Simulation summary

* AgMnO2 (C2/m), at 600 K: r²SCAN+U median speed (heat carriers along the worst direction) 2.0 km/s, median lifetime (heat carriers along the worst direction) 3.8 ps
* CaSn₄Te₅ (Immm, #71), at 300 K: r²SCAN+rVV10 median speed (heat carriers along the best direction) 1.3 km/s, median lifetime (heat carriers along the best direction) 1.7 ps
* CaY₂S₄ (Pnma, #62), at 300 K: r2SCAN median speed (heat carriers along the best direction) 2.0 km/s, median lifetime (heat carriers along the best direction) 5.6 ps
* CuAl₃P₂Se₂ (P-4m2, #115), at 300 K: r2SCAN median speed (heat carriers along the worst direction) 2.8 km/s, median lifetime (heat carriers along the worst direction) 140 ps
* CaNiPd₃O₈ (R-3m, #166), at 600 K: r²SCAN+U median speed (heat carriers along the best direction) 3.2 km/s, median lifetime (heat carriers along the best direction) 7.2 ps
* Ba₂GaSnP (P2₁/m, #11), at 600 K: r²SCAN+rVV10 median speed (heat carriers along the worst direction) 1.1 km/s, median lifetime (heat carriers along the worst direction) 8.9 ps
* Ba₂MgAsP (Cmc2₁, #36), at 600 K: r²SCAN+rVV10 median speed (heat carriers along the worst direction) 1.7 km/s, median lifetime (heat carriers along the worst direction) 12 ps
* AgTaS₃ (Cmcm, #63), at 300 K: r2SCAN median speed (heat carriers along the worst direction) 1.2 km/s, median lifetime (heat carriers along the worst direction) 17 ps
* copper sesquioxide (Fdd2, #43), at 300 K: r2SCAN median speed (heat carriers along the worst direction) 2.0 km/s, median lifetime (heat carriers along the worst direction) 23 ps
* anatase hafnium(IV) oxide, at 600 K: r2SCAN median speed (heat carriers along the worst direction) 1.8 km/s, median lifetime (heat carriers along the worst direction) 4.6 ps
* Ca₃BN₃ (P4/mmm, #123), at 300 K: r2SCAN median speed (heat carriers along the worst direction) 2.6 km/s, median lifetime (heat carriers along the worst direction) 6.6 ps
* platinum disulphide (P6₃mc, #186), at 600 K: r²SCAN+rVV10 median speed (heat carriers along the worst direction) 0.67 km/s, median lifetime (heat carriers along the worst direction) 37 ps
* diarsenic triselenide (C2/m, #12), at 300 K: r²SCAN+rVV10 median speed (heat carriers along the worst direction) 1.3 km/s, median lifetime (heat carriers along the worst direction) 20 ps
* Ca₃Ir(CN)₃ (P6₃/m, #176), at 300 K: r2SCAN median speed (heat carriers along the best direction) 2.1 km/s, median lifetime (heat carriers along the best direction) 6.7 ps
* Ca₂BN₂F (Pnma, #62), at 600 K: r2SCAN median speed (heat carriers along the best direction) 2.4 km/s, median lifetime (heat carriers along the best direction) 1.3 ps
* RbY(SeO3)2 (Pnma), at 300 K: r2SCAN median speed (heat carriers along the best direction) 1.7 km/s, median lifetime (heat carriers along the best direction) 4.5 ps
* Sr₃In₂P₄ (Pnnm, #58), at 300 K: r²SCAN+rVV10 median speed (heat carriers along the best direction) 2.1 km/s, median lifetime (heat carriers along the best direction) 13 ps
* SnB₄S₇ (Pmn2₁, #31), at 600 K: r2SCAN median speed (heat carriers along the best direction) 2.2 km/s, median lifetime (heat carriers along the best direction) 4.3 ps
* barium aluminum sulfide (I422, #97), at 300 K: r²SCAN+rVV10 median speed (heat carriers along the worst direction) 1.7 km/s, median lifetime (heat carriers along the worst direction) 9.0 ps
* vanadium(III) oxide bromide (Pmmn, #59), at 300 K: r²SCAN+U+rVV10 median speed (heat carriers along the best direction) 2.5 km/s, median lifetime (heat carriers along the best direction) 8.8 ps
* CrSbS3 (Pnma), at 300 K: r²SCAN+rVV10 median speed (heat carriers along the best direction) 2.0 km/s, median lifetime (heat carriers along the best direction) 7.8 ps
* LaYS3 (Pnma), at 600 K: r2SCAN median speed (heat carriers along the best direction) 2.2 km/s, median lifetime (heat carriers along the best direction) 2.4 ps
* alpha-hafnium oxyphosphate (C2/m, #12), at 300 K: r2SCAN median speed (heat carriers along the best direction) 2.8 km/s, median lifetime (heat carriers along the best direction) 7.5 ps
* SrSi(BO₃)₂ (R-3, #148), at 600 K: r2SCAN median speed (heat carriers along the worst direction) 3.1 km/s, median lifetime (heat carriers along the worst direction) 7.6 ps